First-principles data

Al$_{4}$CuNiCo$_{2}$ in Amm2, orthorhombic
functional: r2SCAN
a: 4.080 angstrom
unit-cell edge length b: 5.623 angstrom
c: 8.212 angstrom